{"compound": "monoclinic ZrO2", "space_group": "P21/c", "system": "Ti on Zr's site next to a vacancy of O, charge 0, spin 1, on the O site with 3 Zr at a mean 2.09 Å, about C1 symmetry, nucleus: Zr with 6 O at 2.04 to 2.16 Å, 4.14 Å from the atom with the most spin", "method": "DD-PBE0 on HSE06 geometries", "remark": "hardly checked against measurements for such a metal; the isotropic part lacks core polarization", "axial ⁹¹Zr hyperfine coupling b (A∥ = a + 2b) [MHz]": -3.85}